Simulation summary

clean tungsten (110) surface, reaction HfCp2Cl2 → Hf(C5H5)2Cl* + Cl* (HfCp2Cl2 = dichlorobis(cyclopentadienyl)hafnium) at a full inhibitor layer of aniline (bound by aniline → C6H6N* + ½ H2; 2.7 per nm²), in-plane cell area 1.48 nm², pressure of the gas 10 Pa | transition-state theory on rev-vdW-DF2//r²SCAN+rVV10 (remark: not checked against measurements; from a constrained structure, not a true saddle; the product can fall back, so it assumes a further step that takes 1 s; the top may be a constrained point on the way into the layer; with estimated vibrations) | log10 of the net turnover frequency in s⁻¹ at 150 °C, neglecting competing reactions -6.0 | log10 of the net turnover frequency in s⁻¹ at 250 °C, neglecting competing reactions -7.7 | log10 of the net turnover frequency in s⁻¹ at 350 °C, neglecting competing reactions -8.9
bare Ru(0001), reaction Ru(EtCp)2 → C14H17Ru* + H* (by C-H scission; Ru(EtCp)2 = bis(ethylcyclopentadienyl)ruthenium) at a full inhibitor layer of benzoic acid (bound by PhCOOH → C7H5O2* + ½ H2; 1.9 per nm²), 1.57 nm² cell | optB88-vdW//r²SCAN+rVV10 (remark: not checked against measurements; the inhibitors move aside, over an unknown barrier) | ΔE‡ relative to the separated reactants 0.75 eV | activation barrier relative to the adsorbed state 1.87 eV | ΔE‡ shift of the TS level by the inhibitor (inhibited − uninhibited, best site on each) 2.42 eV | reaction energy to the adsorbed products, relative to the separated reactants 0.51 eV
a-TiO2/O-Ru(C6H6)(chd·H)* with 4.1 OH nm⁻², formed via O-H* + Ru(C6H6)(chd) → O-Ru(C6H6)(chd·H)*, H2 adsorbed, 1.46 nm² surface unit cell | rev-vdW-DF2//r²SCAN+rVV10 (remark: not checked against measurements; one patch of a glass that a learned potential made) | adsorption energy for molecular (undissociated) adsorption, negative if favourable -0.09 eV
clean copper (111) surface, reaction SiH3(NSi2H6) → SiH2(NSi2H6)* + H* at a full inhibitor layer of butanethiol (bound by BuSH → C4H9S* + ½ H2; 6.1 per nm²), in-plane cell area 1.48 nm², pressure of the gas 10 Pa | transition-state theory on rev-vdW-DF2//r²SCAN+rVV10 (remark: not checked against measurements; a surface atom is drawn up, over an unknown barrier; from a constrained structure, not a true saddle; the final products' energy is unknown; with estimated vibrations) | log10 of the net turnover frequency in s⁻¹ at 150 °C, neglecting competing reactions -33.9 | log10 of the net turnover frequency in s⁻¹ at 250 °C, neglecting competing reactions -27.8 | log10 of the net turnover frequency in s⁻¹ at 350 °C, neglecting competing reactions -23.7
H/O/TiN(111) with a full O layer on the next-layer N sites and an H:O ratio of 1:3, H sitting on O, tetraisopropoxohafnium adsorbed, 1.62 nm² surface unit cell | optB88-vdW//r²SCAN+rVV10 (remark: not checked against measurements) | adsorption energy for molecular (undissociated) adsorption, negative if favourable -2.95 eV
model native oxide of Mo: a-MoO3, 4.1 OH nm⁻², reaction O-H* + Ru(EtCp)2 → O-Ru(EtCp)* + EtCpH (Ru(EtCp)2 = bis(ethylcyclopentadienyl)ruthenium) at a full inhibitor layer of 3-hexyne (bound by hexyne + H* → C6H11*; 2.7 per nm²), less one molecule per cell,, in-plane cell area 1.46 nm², pressure of the gas 10 Pa | transition-state theory on r²SCAN+rVV10 (remark: not checked against measurements; an unconfirmed saddle; one patch of a glass that a learned potential made; with estimated vibrations) | log10 of the pre-exponential factor for the reaction from the adsorbed state in s⁻¹ at 250 °C 13.2 | decadic logarithm of the rate coefficient in s⁻¹ for reaction out of the adsorbed state at 250 °C -6.7
SiOCH model surface of methylated a-SiO2 (2.8 Si-CH3/nm², 1.4 OH/nm²), reaction [C4H12NSi]* + Ru(C6H6)(chd) → [C4H12NSi]Ru(C6H6)* + chd (Ru(C6H6)(chd) = (benzene)(1,3-cyclohexadiene)ruthenium) at a full inhibitor layer of bis(dimethylamino)dimethylsilane (bound by SiMe2(NMe2)2 + H* → SiC4H12N* + C2H7N; 0.7 per nm²), in-plane cell area 1.45 nm², pressure of the gas 10 Pa | transition-state theory on r²SCAN+rVV10 (remark: not checked against measurements; from a constrained structure, not a true saddle; one patch of a glass that a learned potential made; the products lie above the transition state; the slab may have a lower form; with estimated vibrations) | log10 of the net turnover frequency in s⁻¹ at 150 °C, neglecting competing reactions -23.9
wurtzite-type CoO(0001) surface with a bridging OH coverage of 5.7 nm⁻² (model of the native oxide of Co), reaction Ru(tmm)(CO)3 → C7H5O3Ru* + H* (by C-H scission, and then H2O leaves to the gas; Ru(tmm)(CO)3 = tricarbonyl(trimethylenemethane)ruthenium) at a full inhibitor layer of butylphosphonic acid (bound by BuPO3H2 → PC4H10O3* + H*; 2.8 per nm²), in-plane cell area 1.40 nm², pressure of the gas 10 Pa | transition-state theory on optB88-vdW//r²SCAN+rVV10 (remark: not checked against measurements; from a constrained structure, not a true saddle; the highest top is that of the by-product's leaving; this method nearly closes the oxide's gap; with estimated vibrations) | decadic logarithm of the rate coefficient in s⁻¹ for reaction out of the adsorbed state at 250 °C -14.9
amorphous HfO2 with 6.7 OH per nm², reaction O-H* + Hf(OiPr)4 → O-Hf(OiPr)3* + iPrOH (Hf(OiPr)4 = tetraisopropoxohafnium) at a full inhibitor layer of bis(dimethylamino)dimethylsilane (bound by SiMe2(NMe2)2 + H* → SiC4H12N* + C2H7N; 1.7 per nm²), 1.19 nm² cell, gas at 10 Pa | transition-state theory on r²SCAN+rVV10 (remark: not checked against measurements; a surface atom is drawn up, over an unknown barrier; from a constrained structure, not a true saddle; one patch of a glass that a learned potential made; the top may be a constrained point on the way into the layer; with estimated vibrations) | log10 kr (reverse reaction, kr in s⁻¹) at 250 °C 8.8 | log10 γ (γ = reaction probability per collision) at 250 °C -12.4
bare Co(0001), reaction [C4H7O]* + MoO2Cl2 → Cl* + [C4H7O]MoO2Cl* at a full inhibitor layer of butanal (bound by butanal → C4H7O* + ½ H2; 6.1 per nm²), less one molecule per cell,, 1.47 nm² cell, gas at 10 Pa | transition-state theory on r²SCAN+rVV10 (remark: not checked against measurements; from a constrained structure, not a true saddle; the reference layer relaxed to a lower form; the top may be a constrained point on the way into the layer; with estimated vibrations) | log10 of the pre-exponential factor for the reaction from the adsorbed state in s⁻¹ at 400 °C 12.2 | decadic logarithm of the rate coefficient in s⁻¹ for reaction out of the adsorbed state at 400 °C 8.7
amorphous WO3 surface bearing 4.1 OH groups per square nanometer, a model of the native oxide on W metal, MoO2Cl2 adsorbed on a full inhibitor layer of trimethoxy(propyl)silane (bound by Si(nPr)(OMe)3 + H* → SiC5H13O2* + CH4O; 2.0 per nm²), less one molecule per cell,, 1.46 nm² surface unit cell | optB88-vdW//r²SCAN+rVV10 (remark: not checked against measurements; one patch of a glass that a learned potential made) | adsorption energy for molecular (undissociated) adsorption, negative if favourable -0.92 eV
Ge(100)-(2×1), with one H on each dimer atom, tetrakis(dimethylamido)hafnium adsorbed, 1.28 nm² cell | transition-state theory on HSE06-D3(BJ)//r²SCAN+rVV10 (remark: not checked against measurements) | log10 of the first-order rate constant for molecular desorption in s⁻¹ at 150 °C 10.1 | log10 of the first-order rate constant for molecular desorption in s⁻¹ at 250 °C 11.8 | log10 of the first-order rate constant for molecular desorption in s⁻¹ at 350 °C 12.9
clean molybdenum (110) surface, reaction MoO2Cl2 → MoO2Cl* + Cl* at a full inhibitor layer of tris(dimethylamino)(methyl)silane (bound by SiMe(NMe2)3 → SiC5H15N2* + C2H6N*; 1.3 per nm²), less one molecule per cell,, in-plane cell area 1.54 nm², pressure of the gas 10 Pa | transition-state theory on optB88-vdW//r²SCAN+rVV10 (remark: not checked against measurements; an upper limit; with estimated vibrations) | log10 of the net turnover frequency in s⁻¹ at 250 °C, neglecting competing reactions 4.2 | log10 of the net turnover frequency in s⁻¹ at 400 °C, neglecting competing reactions 4.2 | log10 of the net turnover frequency in s⁻¹ at 550 °C, neglecting competing reactions 4.1
hydroxylated (0001) face of hexagonal La2O3 at an areal OH density of 10.0 nm⁻², reaction O-H* + Ru(EtCp)2 → O-Ru(EtCp)* + EtCpH (Ru(EtCp)2 = bis(ethylcyclopentadienyl)ruthenium), in-plane cell area 1.20 nm², pressure of the gas 10 Pa | transition-state theory on r²SCAN+rVV10 (remark: this method missed its lab check on sticking probabilities; the slab has a lower form; the surface has many forms, and lower ones may exist) | log10 of the net turnover frequency in s⁻¹ at 150 °C, neglecting competing reactions -16.6 | log10 of the net turnover frequency in s⁻¹ at 250 °C, neglecting competing reactions -13.7 | log10 of the net turnover frequency in s⁻¹ at 350 °C, neglecting competing reactions -11.7 | log10 of the net turnover frequency in s⁻¹ at 450 °C, neglecting competing reactions -10.3
Si0.5Ge0.5(100) surface in which each Si–Ge dimer has OH on Si and H on Ge, with the OH alternating between the two sides of the row, reaction O-H* + HfCl4 → O-HfCl3* + HCl at a full inhibitor layer of (dimethylamino)trimethylsilane (bound by SiMe3(NMe2) + H* → SiC3H9* + C2H7N; 3.3 per nm²), less one molecule per cell,, 1.22 nm² surface unit cell | optB88-vdW//r²SCAN+rVV10 (remark: not checked against measurements; one random arrangement of the alloy) | ΔE‡ relative to the separated reactants -0.41 eV | activation barrier relative to the adsorbed state 0.74 eV | ΔE‡ shift of the TS level by the inhibitor (inhibited − uninhibited, best site on each) 0.12 eV | reaction energy to the adsorbed products, relative to the separated reactants -0.55 eV | ΔEr for non-interacting reactants going to non-interacting products -0.30 eV
adsorbate-free (010) face of NiSi (Miller indices referred to the Pnma cell with b shortest), reaction Ru(EtCp)2 → C14H17Ru* + H* (by C-H scission; Ru(EtCp)2 = bis(ethylcyclopentadienyl)ruthenium), 1.13 nm² surface unit cell | rev-vdW-DF2//r²SCAN+rVV10 (remark: r2SCAN+rVV10 missed its lab check on barriers; a higher saddle may lie on the way; crowded by its periodic images; the adsorbed molecule has a nearly broken bond; the slab has a lower form) | activation barrier relative to the adsorbed state 0.92 eV
amorphous Si3N4, surface groups: 4.3 NH2/nm² + 4.3 NH/nm², MoCl5 adsorbed on a full inhibitor layer of butyltrihydroxysilane (bound by Si(nBu)(OH)3 + NH2* → SiC4H11O3* + NH3; 3.4 per nm²), in-plane cell area 1.16 nm², pressure of the gas 10 Pa | transition-state theory on optB88-vdW//r²SCAN+rVV10 (remark: not checked against measurements; its electronic state is in doubt; one patch of a glass that a learned potential made; the slab has a lower form; with estimated vibrations) | log10 of the equilibrium fractional coverage of the molecular (non-dissociated) precursor state at 400 °C, ignoring its reactions -7.4
bare C54-TiSi2(001), reaction [C2H5O]* + MoCl5 → Cl* + [C2H5O]MoCl4 at a full inhibitor layer of ethanol (bound by EtOH → C2H5O* + H*; 5.1 per nm²), 1.57 nm² cell | rev-vdW-DF2//r²SCAN+rVV10 (remark: not checked against measurements; the slab has a lower form) | reaction energy to the adsorbed products, relative to the separated reactants -1.35 eV
dimerized Si(100)-(2×1) surface saturated with one H atom per dimer atom, reaction Hf(OiPr)4 → HfC12H28O4(H)* (in which the surface's Si-H bond parts, with what it took from the surface in brackets; Hf(OiPr)4 = tetraisopropoxohafnium), in-plane cell area 2.36 nm², pressure of the gas 10 Pa | transition-state theory on HSE06-D3(BJ)//r²SCAN+rVV10 (remark: r2SCAN+rVV10 missed its lab check on sticking probabilities; other bonds change too; the product can fall back, so it assumes a further step that takes 1 s; with estimated vibrations) | log10 of the net turnover frequency in s⁻¹ at 150 °C, neglecting competing reactions -9.1 | log10 of the net turnover frequency in s⁻¹ at 250 °C, neglecting competing reactions -10.6 | log10 of the net turnover frequency in s⁻¹ at 350 °C, neglecting competing reactions -11.6 | log10 of the net turnover frequency in s⁻¹ at 450 °C, neglecting competing reactions -12.3
disordered RuO2 adlayer on Ru(0001) with surface OH coverage of 3.8 per nm² (model of native RuOx on Ru), reaction O-H* + Mo(NtBu)2(NMe2)2 → O-Mo(NtBu)2(NMe2)* + HNMe2 (Mo(NtBu)2(NMe2)2 = bis(tert-butylimido)bis(dimethylamido)molybdenum), in-plane cell area 1.57 nm², pressure of the gas 10 Pa | transition-state theory on optB88-vdW//r²SCAN+rVV10 (remark: r2SCAN+rVV10 missed its lab check on sticking probabilities; a lower path may exist; its electronic state is in doubt; one patch of a glass that a learned potential made) | log10 kr (reverse reaction, kr in s⁻¹) at 250 °C 10.1 | log10 γ (γ = reaction probability per collision) at 250 °C 0.0
amorphous Si2N2O (1.7 NH2/nm², 3.4 OH/nm², 3.4 NH/nm²), reaction O-H* + Hf(MeCp)2Me(OMe) → O-Hf(MeCp)2(OMe)* + CH4 (Hf(MeCp)2Me(OMe) = methoxo(methyl)bis(methylcyclopentadienyl)hafnium), in-plane cell area 1.18 nm², pressure of the gas 10 Pa | transition-state theory on optB88-vdW//r²SCAN+rVV10 (remark: r2SCAN+rVV10 missed its lab check on sticking probabilities; its edge-sharing tetrahedra may be unusually reactive; one patch of a glass that a learned potential made; the slab has a lower form; with estimated vibrations) | decadic logarithm of the rate coefficient in s⁻¹ for reaction out of the adsorbed state at 250 °C 1.8